Calculated properties

Compound  System  Method  Remark  Result
Si vacancy with added 3 H near the interface of SiO<sub>2</sub> on Si<sub>0.75</sub>Ge<sub>0.25</sub>(001) strained to Si  z = 3.5 Å into Si<sub>0.75</sub>Ge<sub>0.25</sub>, with z = 0 at interface 1  HSE06 hybrid DFT  one site in one model; a nearby site is lower; a lower state of another sort isn't counted; not checked against measurements  energy required to remove 3 H as free atoms, with the charge staying at +1 9.18 eV; binding energy relative to 3 free H atoms (positive if bound), Fermi level at the CBM of Si<sub>0.75</sub>Ge<sub>0.25</sub> 8.72 eV
V_GaH_3 complex near the Al<sub>2</sub>O<sub>3</sub>/GaN(0001) interface  d = 0.8 Å into GaN, interface 1: Ga-polar GaN(0001)/Al<sub>2</sub>O<sub>3</sub>  r2SCAN meta-GGA  one site in one model; a broken-symmetry spin state; not checked against measurements  energy required to remove 3 H as free atoms, with the charge staying at 0 14.08 eV